{"formula": "MgNiO2", "sg": "Pmmm", "case": "point defect Mn_Ni, 1 out of 8", "xc": "r2SCAN+rVV10", "total spin moment per cell [Bohr magnetons]": 3, "largest single-site spin moment (m_max) [Bohr magnetons]": 4.176}
{"formula": "Cs2LiPO4", "sg": "Cmc21", "case": "neutral point defect H_i, 32 atoms per supercell", "xc": "DFT (PBEsol)", "total spin moment per cell [Bohr magnetons]": 0.952}
{"formula": "ordered Ga0.25Al0.75N", "sg": "P-4m2", "case": "neutral point defect V_Al (site 2 of 2), 32 atoms per supercell", "xc": "r2SCAN+rVV10", "total spin moment per cell [Bohr magnetons]": 1, "largest single-site spin moment (m_max) [Bohr magnetons]": 0.391}
{"formula": "Cd3ZnS3Te", "sg": "P3m1", "case": "point defect Au_Zn, 1 out of 4", "xc": "DFT (PBEsol)", "remark": "doubtful: the moment doesn't fit the electron count, so bands are partly filled on this k-mesh", "total spin moment per cell [Bohr magnetons]": 0.545, "largest single-site spin moment (m_max) [Bohr magnetons]": 0.093}
{"formula": "karrooite (MgTi2O5)", "sg": "Cmcm", "case": "point defect Fe_Mg, 1 out of 6", "xc": "PBEsol+U", "total spin moment per cell [Bohr magnetons]": 4, "largest single-site spin moment (m_max) [Bohr magnetons]": 3.697}
{"formula": "Ca2BN2F", "sg": "Pnma", "case": "Si substituting for B, 1 in 8", "xc": "r2SCAN meta-GGA", "total spin moment per cell [Bohr magnetons]": 1, "largest single-site spin moment (m_max) [Bohr magnetons]": 0.151}
{"formula": "YBr3", "case": "neutral point defect Br_Y in a sheet, 32 atoms per supercell", "xc": "r2SCAN+rVV10", "total spin moment per cell [Bohr magnetons]": 2, "largest single-site spin moment (m_max) [Bohr magnetons]": 0.733}
{"formula": "MgHgZn2Te4", "sg": "I-4", "case": "point defect Ga_Hg, 1 out of 4", "xc": "r2SCAN+D3(BJ)", "remark": "doubtful", "total spin moment per cell [Bohr magnetons]": 0.500, "largest single-site spin moment (m_max) [Bohr magnetons]": 0.135}
{"formula": "Cs2AgFeCl6", "sg": "Fm-3m", "case": "neutral Ag interstitial, 40-atom cell", "xc": "r2SCAN+rVV10", "remark": "not the ground state", "total spin moment per cell [Bohr magnetons]": 19, "largest single-site spin moment (m_max) [Bohr magnetons]": 3.975}
{"formula": "D019 Ni3In", "case": "point defect Pd_Ni, 1 out of 18", "xc": "vdW-DF-C09", "remark": "doubtful", "total spin moment per cell [Bohr magnetons]": 2.64}
{"formula": "Mn2CoAl", "sg": "F-43m", "case": "point defect Cd_Al, 1 out of 8", "xc": "BEEF-vdW", "remark": "doubtful: the moment doesn't fit the electron count, so bands are partly filled on this k-mesh", "total spin moment per cell [Bohr magnetons]": 59.53, "largest single-site spin moment (m_max) [Bohr magnetons]": 3.302}
{"formula": "Mg2Cd3ZnS6", "sg": "P3m1", "case": "point defect In_Cd (site 1 of 3), 1 out of 12", "xc": "HSE12s", "remark": "doubtful", "total spin moment per cell [Bohr magnetons]": 0.500, "largest single-site spin moment (m_max) [Bohr magnetons]": 0.141}